{"formula": "cubic Pb3ZnS4", "sg": "P-43m", "xc": "PET-OMat-S (machine-learned potential)", "frequency of the lowest Γ-point optical mode (negative values denote imaginary frequencies) [1/cm]": 36.07}
{"formula": "monoclinic Ni3Fe2Co", "sg": "Cm", "xc": "MACE-MPA-0 (machine-learned potential)", "frequency of the lowest Γ-point optical mode (negative values denote imaginary frequencies) [1/cm]": 150.3}
{"formula": "orthorhombic MnNi5", "sg": "Cmmm", "xc": "MACE-MPA-0 (machine-learned potential)", "frequency of the lowest Γ-point optical mode (negative values denote imaginary frequencies) [1/cm]": 159.3}
{"formula": "cubic MoMnFeZn", "sg": "F-43m", "xc": "r2SCAN", "remark": "doubtful", "frequency of the lowest Γ-point optical mode (negative values denote imaginary frequencies) [1/cm]": 174.5}
{"formula": "tetragonal Co2NbGe2", "sg": "P4/mbm", "xc": "SevenNet-l3i5 (machine-learned potential)", "frequency of the lowest Γ-point optical mode (negative values denote imaginary frequencies) [1/cm]": 35.68}
{"formula": "BeHgCuS3", "sg": "Imm2", "xc": "MACE-MPA-0 (machine-learned potential)", "frequency of the lowest Γ-point optical mode (negative values denote imaginary frequencies) [1/cm]": 36.49}
{"formula": "hexagonal triiron nitride", "sg": "P-6m2", "xc": "PBEsol", "frequency of the lowest Γ-point optical mode (negative values denote imaginary frequencies) [1/cm]": 131.0}
{"formula": "tetragonal Fe2AuCo2NiGa2", "sg": "P-4m2", "xc": "r2SCAN", "remark": "doubtful: it relaxed to a cell whose proportions differ from the given one's by over 8%", "frequency of the lowest Γ-point optical mode (negative values denote imaginary frequencies) [1/cm]": 101.2}
{"formula": "Ta2CoAl3", "sg": "R-3m", "xc": "SevenNet-l3i5 (machine-learned potential)", "frequency of the lowest Γ-point optical mode (negative values denote imaginary frequencies) [1/cm]": 70.20}
{"formula": "tetragonal La2HfN2S2", "sg": "I4/mmm", "xc": "MACE-MPA-0 (machine-learned potential)", "frequency of the lowest Γ-point optical mode (negative values denote imaginary frequencies) [1/cm]": 73.47}
{"formula": "trigonal Sn3Ge2C7", "sg": "P3m1", "xc": "PET-OMat-S (machine-learned potential)", "frequency of the lowest Γ-point optical mode (negative values denote imaginary frequencies) [1/cm]": 30.80}
{"formula": "monoclinic NiPtOCl2", "sg": "C2/c", "xc": "PBEsol", "frequency of the lowest Γ-point optical mode (negative values denote imaginary frequencies) [1/cm]": 87.15}
{"formula": "monoclinic Tl2Ga2S3Te", "sg": "Pm", "xc": "PBEsol", "frequency of the lowest Γ-point optical mode (negative values denote imaginary frequencies) [1/cm]": 24.38}
{"formula": "tetragonal Tl2CdGeO4", "sg": "I-4", "xc": "MACE-MPA-0 (machine-learned potential)", "frequency of the lowest Γ-point optical mode (negative values denote imaginary frequencies) [1/cm]": -79.65}
{"formula": "Nb3W3Mo2", "sg": "Cmm2", "xc": "MACE-MPA-0 (machine-learned potential)", "frequency of the lowest Γ-point optical mode (negative values denote imaginary frequencies) [1/cm]": 38.75}
{"formula": "tetragonal Pd4Co4Si3Ge", "sg": "I4mm", "xc": "r2SCAN", "frequency of the lowest Γ-point optical mode (negative values denote imaginary frequencies) [1/cm]": 70.47}